Simulation summary

With PBE, we obtain for Cd₂MgS₃ in I4̄m2 (remark: without LO-TO splitting) a highest Γ-point phonon frequency of 337 1/cm.

Calculations on hafnium titanate in I4̄m2 with MACE-MPA-0 (machine-learned potential) (remark: without LO-TO splitting) yield a highest Γ-point phonon frequency of 608 1/cm.